| Crystal | Symmetry | Theory | net magnetization [Bohr magnetons per atom] |
|---|---|---|---|
| Mn2PaSe6 | C2/m | r2SCAN+rVV10 | 0.78 |